DFT results

crystal  system  theory  net Bader charge on Se in the ground state [e]  Bader charge difference Δq of Se (defective minus pristine crystal) [e]
ZnSe  Cu on the Zn site, charge -1, atom: Se with 1 Cu at 2.41 Å and 3 Zn at 2.42 Å, 2.4 Å from the defect  r2SCAN  -0.77  0.03